{"compound": "the reaction Ir(C2H5)(CO)3* → Ir(CO)3* + C2H5* on Ir(111)", "method": "rev-vdW-DF2", "remark": "the barrier may be far too high, as the path may not begin at the reactant's lowest pose", "length of the breaking Ir-C bond in the transition state [Å]": 2.57, "rigid-slab imaginary frequency at the first-order saddle point, given as a positive number [1/cm]": 391, "net Bader charge of the adsorbate at the transition state [e]": -0.29, "zero-point energy contribution to the forward activation barrier [eV]": -0.11}